Calculated properties

## Mo2S3Se in P-6m2, neutral Mo interstitial, 36-atom cell
r²SCAN results
net spin magnetisation per cell: 4.02 μ_B
maximum local spin moment: 2.448 μ_B

## cubic Ge4 N8 Si1 Sn1 in F-43m, cubic, neutral vacant nitrogen site (Va_N) (next to 3 Ge and 1 Si), 28-atom cell, μi = μi(pure element)
WC results
remark: doubtful: it includes the strain energy of another functional's geometry
defect formation energy: 3.56 eV